{"compound": "NbSe8W3", "space_group": "Pmm2, #25", "system": "neutral W vacancy (V_W) (site 3 of 3), 24-atom cell, from the pure elements", "method": "SevenNet-0 (machine-learned potential)", "remark": "doubtful: it includes the strain energy of another functional's geometry", "E_form [eV]": 2.72}
{"compound": "AuGaGeSe2Te2", "space_group": "C2, #5", "method": "GGA-PBE", "formation energy [eV atom⁻¹]": -0.24}
{"compound": "CGeSi2 (11-20)", "space_group": "P3m1, #156", "system": "8.7 Å film", "method": "PW91", "work function [eV]": 4.38}
{"compound": "ordered Sn0.25Ge0.75", "space_group": "R3m, #160", "system": "neutral Sn on the Ge site (Sn_Ge) (next to 3 Ge and 1 Sn), 28-atom cell, Sn-rich", "method": "PET-OMat-S (machine-learned potential)", "E_form [eV]": 0.01}
{"compound": "ordered Sb2Se1.25S1.75", "space_group": "Pm, #6", "system": "neutral H interstitial (H_i), 40-atom cell", "method": "r2SCAN+D3(BJ)", "calculated widest band gap in the vicinity of the Fermi level [eV]": 1.150, "calculated energy separation between the highest filled and lowest empty states [eV]": 0.000}
{"compound": "AlAs2In2Sb (11-20)", "space_group": "P3m1, #156", "system": "8.7 Å film", "method": "r²SCAN", "IP [eV]": 5.16}
{"compound": "cubic Ag2O", "space_group": "Pn-3m", "system": "(111) surface, 5.6 Å film", "method": "GGA-PBE", "surface formation energy [J/m2]": 0.49}
{"compound": "β-AlGaO3", "space_group": "C2/m", "system": "(100) surface, 11.8 Å film", "method": "GGA-PBE", "surface formation energy [J/m2]": 0.64}
{"compound": "K2PdCl4", "space_group": "P4/mmm", "system": "neutral Cl vacancy, 28-atom cell, from the pure elements", "method": "GGA-PBEsol", "E_form [eV]": 2.50}
{"compound": "beta-AlF3", "system": "Cd at the Al position (Cd_Al) (site 1 of 2), 1 in 6", "method": "PBEsol+D3(BJ)", "net magnetic moment of the simulation cell (spin only) [μ_B]": 1, "largest on-site spin moment [μ_B]": 0.155}
{"compound": "In2AlP2As", "space_group": "P3m1", "system": "Ge substituting for P (next to 3 Al and 1 In), 1 in 8", "method": "PET-OMat-S (machine-learned potential)", "substitution energy [eV]": 1.33}
{"compound": "AgCu2Pt", "space_group": "Pmm2, #25", "method": "EAM (force field)", "remark": "without LO-TO splitting", "highest Γ-point phonon frequency [cm-1]": 231}